Hf3Ta2Co2 in C2/m, at 4 GPa
functional: GGA-PBEsol
DOS near EF (about ±0.2 eV): 0.788 states/eV per atom

ZrMnCoSn in F-43m
functional: r²SCAN
V/N: 15.1 Å^3/atom